Relaxed structures from a DFT study of interstitial Co in Si (Fd-3m)

They can include metastable forms, forms that only their symmetry keeps from distorting, and reference structures, such as a clean host or a free molecule. Many lattices were held, and may come from another functional. Learned potentials proposed many of the starting structures, and made any amorphous part.

A supercell with the defect (1 Co and 216 Si atoms, net moment 3 μB), relaxed in HSE06:
217
Lattice="16.3327 0 0 0 0 16.3327 0 -16.3327 0" pbc="T T T"
Si 3.361 -12.894 0.644
Si 8.884 -2.082 0.644
Si 0.679 -15.652 0.681
Si 6.123 -15.655 0.668
Si 11.569 -15.652 0.683
Si 8.849 -12.929 0.679
Si 14.29 -12.93 0.681
Si 0.675 -10.203 0.677
Si 6.125 -10.208 0.683
Si 11.569 -10.208 0.681
Si 3.403 -7.486 0.68
Si 8.846 -7.487 0.681
Si 14.29 -7.487 0.681
Si 0.68 -4.764 0.68
Si 6.126 -4.765 0.681
Si 11.574 -4.769 0.678
Si 3.401 -2.044 0.677
Si 14.291 -2.042 0.681
Si 4.728 -14.251 2.002
Si 10.209 -14.287 2.036
Si 15.653 -14.291 2.042
Si 2.028 -11.555 2.045
Si 7.49 -11.569 2.036
Si 12.928 -11.57 2.041
Si 4.764 -8.848 2.042
Si 10.208 -8.849 2.041
Si 15.65 -8.846 2.041
Si 2.041 -6.125 2.04
Si 7.485 -6.124 2.042
Si 12.932 -6.127 2.041
Si 4.76 -3.405 2.035
Si 10.222 -3.416 2.046
Si 15.653 -3.403 2.04
Si 2.039 -0.685 2.035
Si 7.526 -0.717 2.003
Si 12.929 -0.68 2.042
Co 6.126 -15.655 3.402
Si 8.86 -15.652 3.404
Si 14.29 -15.652 3.402
Si 3.389 -15.649 3.398
Si 0.68 -12.931 3.402
Si 6.124 -12.917 3.403
Si 11.569 -12.933 3.402
Si 3.403 -10.206 3.402
Si 8.844 -10.208 3.402
Si 14.29 -10.209 3.402
Si 0.681 -7.487 3.402
Si 6.126 -7.487 3.402
Si 11.569 -7.487 3.402
Si 3.405 -4.766 3.401
Si 8.847 -4.765 3.402
Si 14.291 -4.764 3.402
Si 6.125 -2.054 3.4
Si 0.678 -2.039 3.402
Si 11.572 -2.042 3.403
Si 2.041 -14.285 4.768
Si 7.525 -14.251 4.8
Si 12.929 -14.291 4.763
Si 4.759 -11.564 4.769
Si 10.218 -11.559 4.76
Si 15.653 -11.569 4.764
Si 2.041 -8.848 4.764
Si 7.486 -8.848 4.763
Si 12.931 -8.847 4.763
Si 4.765 -6.125 4.762
Si 10.209 -6.125 4.764
Si 15.651 -6.127 4.762
Si 2.03 -3.414 4.757
Si 7.493 -3.403 4.767
Si 12.93 -3.404 4.765
Si 4.729 -0.713 4.799
Si 10.213 -0.685 4.768
Si 15.652 -0.679 4.762
Si 0.679 -15.651 6.123
Si 11.571 -15.652 6.125
Si 6.128 -15.647 6.139
Si 3.401 -12.926 6.127
Si 14.291 -12.93 6.125
Si 0.681 -10.208 6.124
Si 6.125 -10.206 6.125
Si 11.572 -10.205 6.127
Si 3.403 -7.486 6.124
Si 8.847 -7.486 6.125
Si 14.291 -7.486 6.125
Si 0.676 -4.768 6.126
Si 6.126 -4.765 6.122
Si 11.569 -4.764 6.124
Si 8.851 -2.043 6.127
Si 14.291 -2.041 6.125
Si 8.884 -12.894 6.166
Si 3.369 -2.075 6.157
Si 4.759 -14.284 7.488
Si 10.223 -14.296 7.5
Si 15.653 -14.29 7.486
Si 2.04 -11.566 7.488
Si 7.482 -11.555 7.499
Si 12.932 -11.568 7.486
Si 4.764 -8.847 7.486
Si 10.209 -8.846 7.486
Si 15.652 -8.848 7.486
Si 2.041 -6.126 7.486
Si 7.488 -6.124 7.486
Si 12.93 -6.125 7.486
Si 4.771 -3.413 7.497
Si 10.211 -3.405 7.488
Si 15.651 -3.403 7.486
Si 2.031 -0.674 7.497
Si 7.493 -0.684 7.488
Si 12.93 -0.681 7.487
Si 3.405 -15.65 8.849
Si 8.847 -15.652 8.849
Si 14.291 -15.652 8.847
Si 0.68 -12.93 8.847
Si 6.125 -12.93 8.848
Si 3.404 -10.208 8.847
Si 14.292 -10.208 8.848
Si 0.68 -7.487 8.847
Si 6.126 -7.486 8.846
Si 11.569 -7.485 8.848
Si 8.847 -4.764 8.847
Si 14.29 -4.764 8.847
Si 6.126 -2.039 8.849
Si 11.569 -2.041 8.847
Si 11.575 -12.927 8.852
Si 8.85 -10.203 8.851
Si 3.401 -4.768 8.851
Si 0.676 -2.043 8.851
Si 2.041 -14.289 10.208
Si 7.485 -14.292 10.207
Si 12.932 -14.291 10.21
Si 4.763 -11.569 10.207
Si 10.208 -11.568 10.209
Si 15.652 -11.569 10.209
Si 2.042 -8.848 10.208
Si 7.486 -8.845 10.21
Si 12.929 -8.847 10.208
Si 4.766 -6.126 10.21
Si 10.208 -6.125 10.208
Si 15.651 -6.125 10.208
Si 2.041 -3.403 10.209
Si 7.488 -3.403 10.208
Si 12.93 -3.403 10.208
Si 4.765 -0.679 10.208
Si 10.209 -0.681 10.208
Si 15.65 -0.679 10.21
Si 0.68 -15.651 11.569
Si 6.125 -15.652 11.57
Si 11.568 -15.652 11.57
Si 3.403 -12.93 11.569
Si 8.846 -12.931 11.57
Si 14.29 -12.93 11.57
Si 0.68 -10.208 11.569
Si 6.125 -10.209 11.569
Si 11.569 -10.208 11.571
Si 3.403 -7.486 11.569
Si 8.846 -7.487 11.57
Si 14.29 -7.487 11.57
Si 0.68 -4.764 11.57
Si 6.126 -4.763 11.57
Si 11.569 -4.764 11.568
Si 3.403 -2.041 11.57
Si 8.847 -2.041 11.57
Si 14.291 -2.041 11.569
Si 4.764 -14.291 12.931
Si 10.207 -14.291 12.932
Si 15.65 -14.291 12.929
Si 2.041 -11.568 12.929
Si 7.486 -11.57 12.932
Si 12.93 -11.569 12.931
Si 4.765 -8.846 12.929
Si 10.208 -8.847 12.93
Si 15.652 -8.848 12.931
Si 2.042 -6.125 12.931
Si 7.486 -6.127 12.929
Si 12.929 -6.125 12.93
Si 4.764 -3.403 12.931
Si 10.209 -3.403 12.929
Si 15.652 -3.403 12.93
Si 2.04 -0.681 12.93
Si 7.486 -0.68 12.931
Si 12.931 -0.679 12.929
Si 3.402 -15.652 14.288
Si 8.844 -15.652 14.292
Si 14.29 -15.651 14.292
Si 0.675 -12.927 14.286
Si 6.125 -12.933 14.291
Si 11.569 -12.931 14.291
Si 3.4 -10.205 14.288
Si 8.846 -10.208 14.291
Si 14.289 -10.208 14.291
Si 0.68 -7.486 14.291
Si 6.125 -7.486 14.291
Si 11.569 -7.488 14.291
Si 3.404 -4.764 14.291
Si 8.85 -4.768 14.286
Si 14.292 -4.765 14.291
Si 0.681 -2.041 14.291
Si 6.125 -2.041 14.289
Si 11.572 -2.043 14.288
Si 2.028 -14.296 15.637
Si 4.768 -11.559 15.641
Si 2.04 -3.405 15.65
Si 7.481 -3.416 15.638
Si 4.759 -0.686 15.647
Si 10.218 -0.676 15.642
Si 7.49 -14.287 15.653
Si 12.929 -14.29 15.653
Si 10.21 -11.568 15.651
Si 15.651 -11.568 15.651
Si 2.041 -8.846 15.651
Si 7.487 -8.848 15.652
Si 12.93 -8.848 15.652
Si 4.764 -6.124 15.652
Si 10.209 -6.126 15.651
Si 15.652 -6.126 15.652
Si 12.932 -3.403 15.651
Si 15.652 -0.681 15.651
